Computed values

According to GFN1-xTB (tight binding), Be4CdTe5 (I-4m2) (remark: without LO-TO splitting) has a highest-frequency Γ mode without LO–TO splitting of 635 cm^-1.
At the PET-OMat-S+D3(BJ) (machine-learned potential) level, C2H6Br5SeTa (Cmc2_1, #36) (at 2 GPa) (remark: without LO-TO splitting) shows a highest-frequency Γ mode without LO–TO splitting of 3124 cm^-1.
According to rigid-ion Morse (force field), Ca1 Ge4 O9 (C2, #5) (remark: without LO-TO splitting) has a highest-frequency Γ mode without LO–TO splitting of 993 cm^-1.
At the GGA-PBEsol level, Ge1 Mn4 Te5 (R-3m, #166) (remark: not the ground state; without LO-TO splitting) shows a highest-frequency Γ mode without LO–TO splitting of 174 cm^-1.